At the r2SCAN+rVV10 level, Ni(001)/rhenium trioxide-type ReO$_3$(110) shows a film–substrate separation of 1.45 angstrom. At the r2SCAN+rVV10 level, Ia$\bar{3}$ In$_2$O$_3$(110)/C2/c LiTa$_3$O$_8$(110) shows an ideal work of separation of 2.11 J/m², a shortest distance across the interface of 1.95 angstrom and an interfacial dipole of -2.83 eV. According to r2SCAN+rVV10, P4/mcc NbTe$_4$(110)/I$\bar{4}$2d CuAlTe$_2$(103) (remark: this method failed a lab check: work of separation) has an ideal work of separation of 0.41 J/m². At the r2SCAN+rVV10 with HSE06 band edges level, the F$\bar{4}$3m LiAlSi(100)/P$\bar{1}$ Nb$_2$Se$_9$(001) heterojunction shows a band offset VBM(LiAlSi) − VBM(Nb$_2$Se$_9$) of 0.90 eV and a band offset CBM(LiAlSi) − CBM(Nb$_2$Se$_9$) of -0.12 eV. According to r2SCAN+rVV10 with HSE06 band edges, the P6$_3$/mmc InSe(0001)/P6$_3$/mmc MnTe(0001) heterojunction has a band offset VBM(InSe) − VBM(MnTe) of -0.15 eV and a band offset CBM(InSe) − CBM(MnTe) of -0.10 eV. According to r²SCAN, BaSi6 on β-Ga2O3(100) has an areal energy density of the interface of -1.00 J/m². According to r2SCAN+rVV10, P6$_3$/mmc ZrNi$_3$(10$\bar{1}$0)/R$\bar{3}$m YOF(0001) (remark: this method failed a lab check: work of separation) has an ideal work of separation of 0.87 J/m². At the r2SCAN with HSE06 band edges level, a film of crystalline Au on a-ZrO$_2$ (remark: a learned potential made the glass; doubtful) shows a hole injection barrier of 2.879 eV. According to HSE06+SOC, the In$_{0.4375}$Ga$_{0.5625}$As$_{0.1875}$P$_{0.8125}$/Al$_{0.1875}$In$_{0.8125}$As heterojunction on In$_{0.875}$Al$_{0.125}$P(001) has a band offset CBM(In$_{0.8125}$Al$_{0.1875}$As) − CBM(In$_{0.4375}$Ga$_{0.5625}$As$_{0.1875}$P$_{0.8125}$) of -0.345 eV, a band offset VBM(In$_{0.4375}$Ga$_{0.5625}$As$_{0.1875}$P$_{0.8125}$) − VBM(In$_{0.8125}$Al$_{0.1875}$As) of -0.245 eV, a calculated band gap of In$_{0.4375}$Ga$_{0.5625}$As$_{0.1875}$P$_{0.8125}$ of 1.353 eV and a calculated band gap of Al0.1875In0.8125As of 0.763 eV. According to r2SCAN+rVV10 with HSE06 band edges, Re(0001)/Ca-ended orthorhombic perovskite-type CaSnO$_3$(010) has an electron injection barrier of 0.37 eV. At the HSE06+SOC level, the InSb$_{0.375}$As$_{0.625}$/In$_{0.625}$Al$_{0.375}$As$_{0.3125}$Sb$_{0.6875}$ heterojunction on GaSb(001) (remark: a layer has next to no gap) shows a band offset CBM(In$_{0.625}$Al$_{0.375}$As$_{0.3125}$Sb$_{0.6875}$) − CBM(InAs$_{0.625}$Sb$_{0.375}$) of 0.667 eV, a band offset VBM(InAs$_{0.625}$Sb$_{0.375}$) − VBM(In$_{0.625}$Al$_{0.375}$As$_{0.3125}$Sb$_{0.6875}$) of 0.005 eV, a calculated band gap of InSb0.375As0.625 of 0.022 eV and a calculated band gap of In$_{0.625}$Al$_{0.375}$As$_{0.3125}$Sb$_{0.6875}$ of 0.694 eV. According to r2SCAN+rVV10, P6$_3$mc CdS(11$\bar{2}$0)/P$\bar{3}$m1 SrMg$_2$N$_2$(10$\bar{1}$1) has an ideal work of separation of 0.65 J/m², a shortest distance across the interface of 2.20 angstrom and an interfacial dipole of 1.58 eV. According to r2SCAN+rVV10, P4/nmm InBi(001)/Fdd2 TiP$_2$S$_6$(110) has a shortest distance across the interface of 3.20 angstrom and an interfacial dipole of -0.96 eV. At the r2SCAN+rVV10 level, Fd$\bar{3}$m NdMg$_2$(110)/Fd$\bar{3}$m ZnGa$_2$O$_4$(110) (remark: this method failed a lab check: work of separation) shows an ideal work of separation of 3.19 J/m². According to r2SCAN+rVV10, R$\bar{3}$m Sb(0001)/Fm$\bar{3}$m LaN(100) has a shortest distance across the interface of 2.15 angstrom and an interfacial dipole of 1.62 eV. At the HSE06+SOC level, the In$_{0.3125}$Al$_{0.6875}$As$_{0.5}$P$_{0.5}$/GaAs heterojunction on GaAs(110) shows a band offset CBM(GaAs) − CBM(In$_{0.3125}$Al$_{0.6875}$As$_{0.5}$P$_{0.5}$) of -0.097 eV, a band offset VBM(In$_{0.3125}$Al$_{0.6875}$As$_{0.5}$P$_{0.5}$) − VBM(GaAs) of -0.511 eV, a calculated band gap of In$_{0.3125}$Al$_{0.6875}$As$_{0.5}$P$_{0.5}$ of 1.912 eV and a calculated band gap of GaAs of 1.304 eV. According to r2SCAN with HSE06 band edges, GaN(000$\bar{1}$) covered by Lu$_3$Si$_5$ (remark: this method failed its lab check) has an electron injection barrier of -0.20 eV and a hole injection barrier of 3.35 eV. According to r2SCAN+rVV10, Pnma Co2Si(100) on P4/nmm ZrS(001) has an ideal work of separation of 3.48 J/m², a shortest distance across the interface of 2.25 angstrom and a contact potential difference V$_{CPD}$ of 1.12 eV. At the r2SCAN+rVV10 level, Os(0001) on Sr2TiO4(001) (K2NiF4 structure) (remark: the interface didn't stay intact; this method failed a lab check: a work of adhesion's change between two substrates) shows an ideal work of separation of 1.07 J/m², a W$_{adh}$ (upper limit 2 × metal surface energy) of 1.07 J/m² and a θ$_c$ of 135 deg. According to r2SCAN+rVV10 with HSE06 band edges, Al(111)/1L α-In$_2$Se$_3$ (tetrahedral In down) (remark: this method failed a lab check: a barrier's change between two contacts, against spectra) has an electron injection barrier of 0.211 eV and a hole injection barrier of 1.326 eV. At the r2SCAN+rVV10 level, Fm-3m HfO2(110) on R-3c Ga2O3(01-12) shows an ideal work of separation of 2.16 J/m², a shortest distance across the interface of 1.88 angstrom and an interfacial dipole of -1.00 eV. At the dielectric-dependent PBE0 level, a-Hf$_{0.8}$Zr$_{0.2}$O$_{1.22}$N$_{0.52}$ on top of Ge (remark: a learned potential made the glass; this method failed its lab check) shows a calculated E$_g$ of the dielectric of 4.320 eV. At the r2SCAN+rVV10 with dielectric-dependent hybrid r2SCAN band edges level, the I$\bar{4}$2d CuGaS$_2$(110)/F$\bar{4}$3m GaP(110) heterojunction (remark: this method missed its lab check) shows a band offset CBM(CuGaS$_2$) − CBM(GaP) of -0.10 eV. At the r2SCAN with HSE06 band edges level, a film of Ca$_3$Sr on a-HfO$_2$ (remark: a learned potential made the glass; doubtful) shows a hole injection barrier of 4.579 eV. At the r²SCAN level, InAlP$_2$(001) covered by Ti$_3$Cu$_4$ shows an areal energy density of the interface of -0.61 J/m². According to r2SCAN+rVV10 with HSE06 band edges, NiAl(110)/Sn-ended orthorhombic perovskite-type SrSnO$_3$(010) has an electron injection barrier of 0.32 eV. At the r2SCAN+rVV10 with HSE06 band edges level, Pnma TiB(001) on Fd-3m CoCr2O4(100) (remark: this method failed a lab check: a barrier's change between two metals on one substrate) shows an electron injection barrier of 1.27 eV and a hole injection barrier of 2.59 eV. According to r2SCAN+rVV10, P2$_1$/m MoTe$_2$(001)/Pnma Sn$_2$S$_3$(001) has a shortest distance across the interface of 3.42 angstrom and an interfacial dipole of -0.17 eV. According to r2SCAN+rVV10 with HSE06 band edges, the R$\bar{3}$m KLaO$_2$(0001)/P6$_3$/mmc MoS$_2$(0001) heterojunction has a band offset VBM(KLaO$_2$) − VBM(MoS$_2$) of 0.51 eV and a band offset CBM(KLaO$_2$) − CBM(MoS$_2$) of 4.19 eV. According to r2SCAN+rVV10 with HSE06 band edges, I-42d AgInTe2(001) on P212121 KAs(001) has a band offset VBM(AgInTe$_2$) − VBM(KAs) of -0.53 eV and a band offset CBM(AgInTe$_2$) − CBM(KAs) of -1.08 eV. At the r2SCAN with HSE06 band edges level, Y5Sn3 on GaN(0001) (remark: this method failed its lab check) shows an electron injection barrier of 0.53 eV and a hole injection barrier of 2.62 eV. At the r²SCAN level, Si_Ge at the NiGe(101)/Ge(111) interface (0.9×10¹⁴ cm⁻²) (remark: an idealized interface; this method failed its lab check) shows an impurity energy at the interface relative to the Ge interior of -0.29 eV, a bulk-to-interface segregation energy ΔE$_{seg}$ (NiGe bulk reference) of 0.09 eV and a ΔSBH for electrons (doped − undoped) of 0.00 eV.